With optB88-vdW//rev-vdW-DF2, we obtain for the reaction Al(acac)(CH3)* → Al(acac)* + CH3* on Al-terminated θ-CuAl2(001) precovered with 10.9 O per nm² (1.46 nm² cell, acac: acetylacetonate) (remark: the same calculation in rev-vdW-DF2 missed its lab check on clean surfaces' barriers; the surface itself rearranges; the layer rearranges into a lower form than its reference; the layer has a lower arrangement that the search missed; the barrier may be too high, as the path starts above the reactants' lowest state; counts from the reactant's rearranged layer; the top may be too high, as its layer is in a higher form than the reactant's; may include a further rebuilding of the surface; the path may rise further; only an estimate, as no saddle converged) a reaction barrier measured from the adsorbed reactant of 1.98 eV. With r²SCAN, we obtain for a Ga dangling bond (backed by three N) near the interface of SiO2 on the polar faces of Al0.25Ga0.75N (0.6 Å into the Al0.25Ga0.75N from interface 1, the metal face, (0001), of Al0.25Ga0.75N against SiO2, total charge 0, reaction: Ga• + HCl → Ga-Cl + H) (remark: one path at one site in one model; the released atom ends up bonded, not free; an end point may not be fully relaxed; may include a change elsewhere in the stack; not checked against measurements) a final-state energy, E$_{FS}$, with the bare neutral dangling bond and HCl in the gas phase as the energy zero of -0.22 eV and a ΔE(∞), reactants and products each at infinite separation of 0.76 eV. Calculations on dissociative electron attachment to gas-phase OsO$_{3}$ yielding OsO$_{2}$⁻ + O with r2SCAN-D4//ωB97X-D3(BJ) (remark: not checked against measurements) yield a thermochemical threshold E$_{th}$(0 K) of 3.70 eV. With LDA, we obtain for wurtzite GaN with La on 8.33% of the cation sites ((0001) film at +1% biaxial strain, one quasi-random Ga44La4N48 cell) (remark: not checked against measurements) a piezoelectrically stiffened longitudinal sound velocity along the c axis of 7.33 km/s. With HSE06 on r2SCAN geometries, we obtain for a single N vacancy at the (11-20) PSF in AlN in P6$_{3}$mc (R = 1/2[1-101], q = +1) (remark: not checked against measurements) an E$_{seg}$ at the site nearest the fault plane, negative for binding of -0.464 eV. With r2SCAN+rVV10, we obtain for the reaction MoCl5 → MoCl4* + Cl* at a full inhibitor layer of acetic acid (bound by AcOH → C2H3O2* + ½ H2; 7.2 per nm²) on bare Pt(111) (1.67 nm² cell) (remark: a surface atom is drawn up, over an unknown barrier; an inhibitor lifts off the surface, over an unknown barrier; an unconfirmed saddle; includes a rearrangement of the surface; the inhibitors move aside, over an unknown barrier) a d$_{TS}$(Mo–Cl), reacting atoms of 3.12 Å, a d$_{TS}$(Mo–Pt), reacting atoms of 3.83 Å and a d$_{TS}$(Cl–Pt), reacting atoms of 3.61 Å. With r2SCAN + a Boltzmann size-effect model, we obtain for D022 Al3Ta in I4/mmm ((101) top surface, current along [010], single crystal with fully diffuse surfaces, D022 structure) (remark: not checked against measurements; its bulk resistivity comes from a calculation that missed its lab check) a line resistivity at 295 K (5 nm CD, aspect ratio 1) of 143 μΩ cm, a line resistivity at 295 K (10 nm CD, aspect ratio 1) of 85.5 μΩ cm and a line resistivity at 295 K (20 nm CD, aspect ratio 1) of 55.3 μΩ cm. Calculations on Ni$_{2}$P$_{4}$Sr in Fddd (r²SCAN geometry, a < b < c setting) with GGA-PBEsol yield a ballistic conductance per unit area across the (111) plane of 0.315 ×10¹⁵ S/m². Calculations on an O atom (neighbours Ga at 1.87 Å (which has 4 O), Zn at 2.10 Å (4 O), In at 2.26 Å (5 O), In at 2.30 Å (4 O); 2.08 Å from the defect) at an O vacancy (charge +1; the missing O was bonded to 2 In and 1 Ga; nearest metals In at 1.7 Å, In at 2.1 Å, Ga at 2.1 Å, Ga at 3.2 Å and Zn at 3.4 Å) in amorphous phase of In-Ga-Zn-O with 2:1:2 cation stoichiometry with LAK on r2SCAN geometries (remark: not checked against measurements; a learned potential made the glass; it may ionize in a larger cell; this form is never the stable one in HSE06) yield an A$_{iso}$(¹⁷O) of -69.4 MHz, a smallest-magnitude principal value of the ¹⁷O hyperfine tensor of -58.6 MHz, an intermediate-magnitude principal value of the ¹⁷O hyperfine tensor of -58.8 MHz and a principal value of A(¹⁷O) with the largest magnitude of -90.9 MHz. Calculations on tungsten at the coincidence-lattice interface between Mo(110) and the N-terminated (000-1) face of wurtzite-structure AlN (substitutional at the most loosely packed Mo site, 0.84 nm² per solute, 6:5 supercell matching, rotation 19.5°, in-plane strain in AlN of 1.4% and -0.6%) with r²SCAN (remark: not checked against measurements; an idealized interface, with no sites tried inside the AlN) yield a dopant or impurity segregation energy, bulk Mo substitutional site as zero (negative if trapped) of 0.01 eV. Calculations on gaseous Ni(NH2) (name: amidonickel) with binary-encounter-Bethe (BEB) theory on Hartree-Fock orbitals with an ωB97M-V threshold (remark: not checked against measurements; Hartree-Fock's electronic state may differ from DFT's) yield an electron-impact total ionization cross section (TICS) at 8 eV of 0.0832 Å², an electron-impact total ionization cross section (TICS) at 10 eV of 0.466 Å², an electron-impact total ionization cross section (TICS) at 12 eV of 1.01 Å², an electron-impact total ionization cross section (TICS) at 15 eV of 1.75 Å², an electron-impact total ionization cross section (TICS) at 20 eV of 2.85 Å² and an electron-impact total ionization cross section (TICS) at 30 eV of 4.36 Å². Calculations on O_i defect in amorphous In-Ga-Zn oxide, cation ratio In:Ga:Zn = 4:1:1 (site whose q = 0 relaxed structure is a peroxide, In–O distances 2.10 and 2.37 Å to one O and 2.23 and 2.28 Å to its partner, n-type limit with E$_{F}$ at the CBM, ½O$_{2}$ reservoir) with HISS (remark: a learned potential made the glass; not checked against measurements, and a related check on crystals missed; a single hole may be bound too weakly; one site in one model; a lower form of another sort isn't counted) yield a formation energy in charge state -1 of -0.32 eV. With r2SCAN+rVV10, we obtain for an isolated Ir adatom on Mo(110) a minimum adatom–Mo distance in the ground-state adsorption geometry of 2.42 Å, an adatom height at the lowest-energy site, relative to the outermost atom of the clean surface of 1.80 Å, a Bader charge at the most stable site of -0.86 e and an absolute Hirshfeld spin moment of the adatom at its most stable site of 0.00 μ_B. Calculations on interstitial hydrogen in amorphous indium gallium oxide (In:Ga = 1:5) (In–H–In bridge in charge state -1, bonds of 1.75 and 2.04 Å, min. H···O separation 2.18 Å) with r²SCAN (remark: a learned potential made the glass; this method's wavenumbers just missed their lab check) yield a harmonic ν$_{max}$ of H of 1814 cm⁻¹ and a q$_{Bader}$(H) of -0.44 e. Calculations on the etch step *RhBr + *Br → RhBr2(g) (the Rh is an adatom, and takes Br from the terrace) on Rh(111) bearing 1.0 terrace Br per nm² (0.99 nm² slab cell) with r2SCAN+rVV10 (remark: r2SCAN+rVV10's magnetism here may be an artefact; the saddle may be that of another motion) yield a transition-state Bader charge of the reacting Br atom of -0.31 e. With r2SCAN+rVV10, we obtain for H-saturated Si(111) (one H bonded to each top Si atom) after 1.7 HCl per nm² have been adsorbed (1.15 nm² slab cell) (remark: a rebuilt layer, which a real surface needn't reach; from a provisional projection) an initial mean ICOHP of intact Si–Si backbonds, surface Si later bonded to 1 added Cl of -5.55 eV and a ⟨ICOHP⟩ of intact Si–Si backbonds, after modification, surface Si with 1 added Cl of -5.58 eV. Calculations on the dissociation of PdCl⁻ into Pd and Cl⁻ in the gas phase with ωB97M-V//ωB97X-D3(BJ) (remark: not checked against measurements) yield an energy change on dissociation at 0 K of 1.14 eV. With CCSD(T)//ωB97X-D3(BJ), we obtain for the gas-phase ion-pair formation e⁻ + GeO(OH) → GeO⁺ + OH⁻ + e⁻ (remark: not checked against measurements) a thermochemical threshold E$_{th}$(0 K) of 10.82 eV. Calculations on a single Cu adatom on monolayer h-BN with transition-state theory on r2SCAN+rVV10 (remark: this method missed its lab check on barriers; only a scale, as the barrier is under 3 kT) yield a Γ$_{hop}$ per path in the easiest direction at 400 °C of 1.6e+11 s⁻¹. With ωB97M-V/SMD//B3LYP-D4, we obtain for Ge–O bond cleavage in Ge(OH)F$_{2}$-OGe(OH)$_{3}$ (a cluster model of GeO$_{2}$) by H$_{3}$PO$_{4}$ in aqueous solution (3 added explicit waters, c(etchant) = 1 mol/L, along the associative path) (remark: this method missed its lab check) a ΔG‡ at 25 °C (maximum rise in G from the reactants or any prior on- or off-path minimum) of 37.4 kJ/mol and a log10(k$_{Eyring}$/s⁻¹) per bond at 25 °C with 1 mol/L etchant of 6.2. Calculations on As$_{2}$Ni$_{2}$Sr in I4/mmm (crystal structure from r2SCAN) with HSE06 + Boltzmann transport with a constant relaxation time (remark: the same calculation in r2SCAN missed its lab check on Hall coefficients for a constant mean free path; so anisotropic that a polycrystal's value can lie far from the mean) yield an ordinary R$_{H}$ (B ∥ a, B → 0, 295 K) of 0.970 ×10⁻¹⁰ m³/C, an initial slope dρ_H/dB of the ordinary Hall resistivity at 295 K for B ∥ c (negative if electron-like) of -1.19 ×10⁻¹⁰ m³/C and a directionally averaged low-field Hall coefficient R$_{0}$ at T = 295 K of 0.251 ×10⁻¹⁰ m³/C. Calculations on Sb-for-Sn substitution in a freestanding 1T-phase SnSe$_{2}$ monolayer with HSE06 (remark: a lower bound, as the guest's own compounds aren't counted; not checked against measurements) yield an E$_{form}$ (neutral, Sn-rich, solid Sb reservoir) of 0.93 eV and an E$_{form}$ (neutral, Se-rich, solid Sb reservoir) of -0.29 eV. Calculations on wurtzite-structure GaN with 33.3% of its cation sites occupied by In ((0001) film biaxially strained by -2%, one Ga$_{32}$In$_{16}$N$_{48}$ SQS, P reversal in 48 f.u., lowest path found, path unconstrained) with GGA-PBEsol (remark: not checked against measurements) yield a ferroelectric switching barrier of 111.2 meV per formula unit. With transition-state theory with Eckart tunneling on r2SCAN-D4//ωB97X-D3(BJ), we obtain for the gas-phase protolysis Ru(EtCp)(dmpd) + N2H4 → Ru(NH2NH)(dmpd) + EtCpH (EtCpH: 1-ethylcyclopentadiene, dmpd: 2,4-dimethylpentadienyl) (remark: the same calculation in ωB97M-V missed its lab check on rates; part of the path wasn't followed, so the barrier may be higher) a log₁₀ of the second-order rate constant (cm³ molecule⁻¹ s⁻¹) in the infinite-pressure limit at 100 °C of -32.2, a log₁₀ of the second-order rate constant (cm³ molecule⁻¹ s⁻¹) in the infinite-pressure limit at 200 °C of -28.6, a log₁₀ of the second-order rate constant (cm³ molecule⁻¹ s⁻¹) in the infinite-pressure limit at 300 °C of -26.2 and a log₁₀ of the second-order rate constant (cm³ molecule⁻¹ s⁻¹) in the infinite-pressure limit at 400 °C of -24.6. Calculations on adsorbed CH$_{3}$N(CH)CH$_{3}$ on Al-terminated Al$_{3}$Ti(110) with r2SCAN+rVV10//rev-vdW-DF2 (remark: the same calculation in rev-vdW-DF2 missed its lab check) yield a formation energy (gas-phase references: CH$_{4}$, NH$_{3}$, H$_{2}$) of 3.18 eV. Calculations on Si–N bond cleavage by aqueous OH⁻ in the silicon nitride cluster model Si(NHSiH$_{3}$)$_{2}$(NH$_{2}$)-NHSiH$_{3}$ (3 added explicit waters, c(etchant) = 1 mol/L, along the associative path) with B3LYP-D4/C-PCM (remark: this method missed its lab check; ωB97M-V's Si-N barriers are far below those from measured etch rates) yield a free energy rise between the two structures that determine the ωB97M-V barrier (25 °C) of 74.2 kJ/mol. With scalar-relativistic MP2, we obtain for the Sc–W pair (neutral atoms, isolated) (lowest state found, classical two-body scattering using the repulsive portion of V(R), COM collision energy) (remark: not checked against measurements; less sure, as one determinant describes the pair poorly; far from CCSD(T), as second order isn't enough) a MTCS at 100 eV of 4.00 Å², a MTCS at 300 eV of 2.59 Å², a MTCS at 1000 eV of 1.47 Å² and a MTCS at 3000 eV of 0.778 Å². With ωB97X-D3(BJ), we obtain for gaseous NF3 (name: nitrogen trifluoride) a N partial atomic charge (Hirshfeld) of 0.15 e and a Hirshfeld charge q(F) per atom of -0.05 e. Calculations on 2H-WS2 (P63/mmc) with Nb on 4.17% of the W sites (7.7×10²⁰ cm⁻³) (bulk layered crystal, periodic array of neutral dopants, at the undoped r2SCAN+rVV10 lattice, no spin-orbit coupling) with LAK on r2SCAN+rVV10 geometries (remark: not checked against measurements) yield a hole Fermi energy (E$_{v}$ − E$_{F}$) with the acceptors replaced by host atoms and their holes compensated by jellium of 0.437 eV. Calculations on the prereaction complex for the ligand exchange Al(CH$_{3}$)$_{3}$(g) + AlI$_{3}$(g) → Al(CH$_{3}$)$_{2}$I(g) + Al(CH$_{3}$)I$_{2}$(g) (spin multiplicity 1) with ωB97X-D3(BJ) yield a distance between the Al and C atoms that become bonded in the reaction of 2.25 Å and a Mayer bond order (MBO) of the Al–C bond created during the reaction of 0.56. Calculations on the ligand transfer F* + SiCl2(CH3)2 → Cl* + SiFCl(CH3)2, which hands Cl to a top Ga atom (originally bonded to 5 F) on five-coordinate site of GaF$_{3}$(01-12) (2.01 nm² slab cell) with HSE06-D3(BJ)//r2SCAN+rVV10 (remark: not checked against measurements; the ligand ends on another atom) yield a reaction energy from the separated reactants to the separated products of -0.69 eV and an energy change on desorption of the gaseous product of 0.74 eV. Calculations on an interstitial N atom (N$_{\mathrm{i}}$) in monoclinic HfO$_{2}$ with DD-RSH-CAM (remark: a lower state may be missing; the guest may have taken a host atom's site; this method missed its lab check) yield a (3-/-) CTL above the VBM of 4.30 eV and a (3-/-) CTL below the CBM of 2.49 eV.